Calculated properties

DFT-PBE run on TiZrHfY [Cm] finished: density = 7.161 g/cm³, mean distance to the nearest neighbour = 3.040 Å, lattice constant a = 6.475 Å, lattice constant b = 10.15 Å, lattice constant c = 6.571 Å, β of the conventional cell = 119.2 °
DFT-PBE run on ordered Ba₀.₅Ca₀.₅ZrO₃(100) [Imm2], t_film = 11.8 Å (remark: doubtful: the cells may differ in a second way, such as a distortion that only some of them made, so their differences needn't come from the stated change) finished: theoretical band gap = 3.87 eV
LDA (VWN) run on Nb3CN2 [Immm] finished: density of states within about 0.2 eV of the Fermi level = 0.423 states/eV per atom
DFT-PBE run on PtRu₂(001) [Immm], t_film = 12.2 Å (remark: doubtful: it includes the strain energy of another functional's geometry) finished: surface energy = 3.23 J/m²
PBE+D4 run on L12-ordered CuAu₃, neutral vacancy on the Au sublattice, supercell size: 32 atoms finished: density of states within about 0.4 eV of the Fermi level = 0.288 states/eV per atom
SevenNet-0 (machine-learned potential) run on ordered In₀.₆Al₀.₄P₀.₂As₀.₈(11-20) [R3m], t_film = 8.4 Å finished: surface energy = 0.42 J/m²
r2SCAN+rVV10 run on corundum-type diindium trioxide(0001) [R-3c], t_film = 7.4 Å finished: electron affinity = 4.89 eV; vs measured: In2O3 (Ia-3): electron affinity 4.5 eV
DFT-PBE run on NiMgF₄(100) [Cmmm], t_film = 6.6 Å finished: ionization energy = 7.48 eV